According to DFT-r2SCAN, AgAu4 in C2/m has a ⟨V_Bader⟩(Ag) of 15.5 Å3 and a ⟨V_Bader⟩(Au) of 18.0 Å3.

At the DFT-r2SCAN level, rhombohedral Sc8CO3N3 in R-3m shows a ħω_p of 3.72 eV, a root-mean-square Fermi velocity of 4.61 ×10⁵ m/s, an interconnect figure of merit ρλ of 17.2 ×10⁻¹⁶ Ω m², a ħω_p,min of 3.65 eV, a maximum Drude plasma frequency of 3.88 eV and a best-axis ρλ of 16.2 ×10⁻¹⁶ Ω m².

According to DFT-r2SCAN, tetragonal Sc2MnPtC in P4/mmm has a max. atomic-sphere spin moment m_s of 2.86 Bohr magnetons.

At the DFT-r2SCAN level, orthorhombic Ca2Ag5Al5 in Amm2 shows a ⟨V_Bader⟩(Ca) of 15.8 Å3, a ⟨V_Bader⟩(Ag) of 28.2 Å3 and a ⟨V_Bader⟩(Al) of 14.1 Å3.

According to r2SCAN shifted to the HSE06 gap, cubic TiP2O7 in Pa-3 has a static index of refraction (electronic only) of 1.76, a clamped-ion dielectric permittivity ε(∞) of 3.11, an index of refraction n for 589 nm light of 1.81, an Abbe coefficient of 22, a threshold energy for direct absorption of 1 per micrometer of 4.71 eV and a computed onset energy in excess of the band gap E_g of 0.15 eV.

According to DFT-r2SCAN, K3PrDy2O6 in C2/m (remark: 4f levels left out) has a distance to the convex hull of 9 meV/atom and a mass density of 5.63 g cm⁻³.

At the r2SCAN+rVV10 level, AgAlSiSe4 in I-4 shows a density-of-states mass of conduction electrons of 0.29 m_e, a conduction band effective density of states N_c at 300 K of 3.8e+18 per cm³, a spacing of the two lowest CBs of 0.33 eV, an effective hole mass of 1.1 m_e, a density of states effective mass of holes of 2.7 m_e and a VB effective density of states at 300 K of 1.1e+20 per cm³.

According to DFT-r2SCAN, tetragonal ZrNi8 in I4/mmm has a K_0 of 199 GPa.

At the DFT-r2SCAN level, monoclinic HfTi2Ni2Pd2As4 in Pm shows a computed band gap including spin-orbit coupling of 0.00 eV.

According to r2SCAN+rVV10, monoclinic CsTlSiTe3 in C2/m has an average net Bader charge per Cs atom of 0.78 e, an average net Bader charge per Tl atom of 0.46 e, an average net Bader charge per Si atom of 0.91 e and an average net Bader charge per Te atom of -0.72 e.

At the DFT-r2SCAN level, Cu3Ag in Cmmm shows a distance between nearest copper atoms of 2.48 angstrom and a nearest-neighbour bond length d(Cu–Ag) of 2.61 angstrom.

At the DFT-r2SCAN level, tetragonal NiPd4Cu5 in P4/mmm shows an electric field gradient V_zz at Ni of -5.87 ×10²¹ V/m², an electric field gradient asymmetry η at the nickel nucleus of 0.00, a modulus of the nickel nuclear quadrupole coupling e²Qq/h of 23.0 MHz and a highest pure quadrupole resonance frequency of nickel of 11.5 MHz.